DFT results

## CaPd3Be2 in P6/mmm, No. 191
r²SCAN results
crystal density: 6.96 g/cm³
atomisation energy per atom: 4.31 eV atom⁻¹
density of states at the Fermi energy: 0.266 per eV per atom